DFT results

the gas-phase reaction Hf(MeCp)2(CH3)2 + Si(NH2)4 → Hf(NHSi(NH2)3)(MeCp)2(CH3) + CH4 (second reactant: a molecular model of an amino group; surface modeled: silicon nitride) was studied in transition-state theory with Eckart tunneling on ωB97M-V//ωB97X-D3(BJ) (remark: not checked against measurements), where its decadic logarithm of the fraction of reactive collisions in the infinite-pressure limit at 100 °C equals -15.9, its decadic logarithm of the fraction of reactive collisions in the infinite-pressure limit at 200 °C equals -14.3, its decadic logarithm of the fraction of reactive collisions in the infinite-pressure limit at 300 °C equals -13.1 and its decadic logarithm of the fraction of reactive collisions in the infinite-pressure limit at 400 °C equals -12.3. substoichiometric polar Pca2_1 ZrO$_2$ with uncompensated oxygen vacancies occupying 3.12% of the O sublattice (no external stress, supercell composition Zr$_{32}$O$_{62}$) was studied in r2SCAN+rVV10, where its volume/cation equals 33.77 Å³ and its avg. polar displacement of anions vs. ideal fluorite lattice sites equals 0.307 Å.